Simulation summary

Hg3SiS2F6 (space group P-3m1, trigonal) by r2SCAN+rVV10 shifted to the HSE06 gap → direct optical absorption onset E_onset at 1 μm⁻¹ 4.89 eV, theoretical absorption edge offset above Eg 0.50 eV, direct optical absorption onset E_onset at 10 μm⁻¹ 5.28 eV, optical absorption coefficient for vertical transitions at a wavelength of 589 nm 0.00 per μm, ideal solar conversion efficiency of a 0.5 micron thick PV cell without phonon-assisted absorption 0.0 %